DFT results

MACE-MPA-0 (machine-learned potential) run on tetragonal WCr2PtP [P4/mmm] finished: incompressibility = 156 GPa